With r2SCAN+rVV10, we obtain for Y3Al (Pm-3m, cubic) (remark: doubtful: it includes the strain energy of another functional's geometry) an enthalpy of formation of -0.21 eV/atom.